DFT results

At the PBEsol on HSE06 geometries level, the yttrium–vacancy complex (Y$_\text{Al}$–v$_\text{N}$) in 2H-aluminum nitride (charge 0, spin 1/2, about Cs symmetry, nucleus: Y with 4 N at 2.16 to 2.85 Å, part of the defect and with the most spin) (remark: hardly checked against measurements for such a metal; the orbital term is left out, and may be large; the isotropic part lacks core polarization) shows an isotropic hyperfine constant a of yttrium-89 of -4.41 MHz and an anisotropic ⁸⁹Y hyperfine parameter b (A∥ = a + 2b) of -6.31 MHz.
At the PBE0-D3(BJ) on r2SCAN+rVV10 geometries level, the reaction Si-C + CH3OH → Si-OCH3 + H-C of one molecule with one Si-C bond in H-free amorphous silicon oxycarbide with 9 at.% C (Si$_{42}$C$_{10}$O$_{64}$ model) (for cleavage of one typical Si–C bond of length 1.95 Å, Si center bound to 2 O and 2 C, departing C bound to 4 Si, angles at C of 96°, 103° and 127° to the bond) (remark: the glass is a bond-switching model) shows a calculated band gap at Γ of the host cell before the molecule is added of 7.16 eV, a calculated cell bandgap at the Γ point with the molecule adjacent, prior to reaction of 6.96 eV, a calculated E$_{g}$ (Γ point, TS) of 6.91 eV and a calculated E$_{g}$(Γ) of the product cell of 7.19 eV.